Calculated properties

We ran r2SCAN+U+rVV10 on the (100) face of CuP<sub>2</sub>O<sub>6</sub> in No. 15 and found that its surface energy is 0.23 J/m2.